Computed values

We ran LAK on r²SCAN geometries on an O atom (bonded to 4 Zn; 3.06 Å from the defect) at an O vacancy (charge +2; the missing O was bonded to 1 In, 1 Ga and 1 Zn; nearest metals Zn at 2.3 Å, In at 2.6 Å, Ga at 2.7 Å, Zn at 3.2 Å and In at 3.4 Å) in InGaZnO4 (amorphous) (remark: such values missed their lab check; a learned potential made the glass) and found that its ¹⁷O NMR quadrupolar coupling parameter C_Q is -2.42 MHz.

When an O atom (bonded to 1 In and 2 Ga at 1.86 to 2.19 Å) (the higher in coupling of 2 such) in In-Ga-Zn oxide (amorphous, 2:1:1 metal atomic ratio) (melt-quench model no. 6, without defects) is calculated with HSE06 on r²SCAN geometries (remark: such values missed their lab check; a learned potential made the glass), the ¹⁷O NMR quadrupolar coupling parameter C_Q is 5.91 MHz.

When an O atom (bonded to 3 In and 1 Ga at 2.02 to 2.36 Å) in amorphous ternary oxide containing indium and gallium in a mole ratio of 3 to 1 (melt-quench model no. 1, without defects) is calculated with HSE06 on r²SCAN geometries (remark: such values missed their lab check; a learned potential made the glass), the ¹⁷O NMR quadrupolar coupling parameter C_Q is -2.58 MHz.

When an O atom (bonded to 3 In and 1 Zn; 2.72 Å from the defect) at interstitial H (charge +1; as a hydroxyl; nearest metals Zn at 2.3 Å, Zn at 2.5 Å, In at 2.5 Å, In at 2.7 Å and In at 2.9 Å) in In-Ga-Zn oxide (amorphous, 5:1:6 metal atomic ratio) is calculated with r2SCAN meta-GGA (remark: such values missed their lab check; a learned potential made the glass; the sign means little, as η is near 1), the ¹⁷O NMR quadrupolar coupling parameter C_Q is 1.43 MHz and the asymmetry η_Q of the quadrupole coupling tensor is 0.90.

When an O atom (bonded to 3 In and 1 Zn; 3.17 Å from the defect) at interstitial H (charge +1; as a hydroxyl; nearest metals Zn at 2.4 Å, In at 2.5 Å, Zn at 2.5 Å, In at 2.6 Å and In at 2.6 Å) in In-Ga-Zn oxide (amorphous, 4:2:3 metal atomic ratio) is calculated with LAK on r²SCAN geometries (remark: such values missed their lab check; a learned potential made the glass), the ¹⁷O NMR quadrupolar coupling parameter C_Q is -3.46 MHz.

We ran HSE06 on r²SCAN geometries on an O atom (bonded to 3 Ga at 1.85 to 1.92 Å) (the lower in coupling of 2 such) in amorphous Ga2O3 (defect-free, quenched sample 2) (remark: such values missed their lab check; a learned potential made the glass) and found that its ¹⁷O NMR quadrupolar coupling parameter C_Q is 5.79 MHz.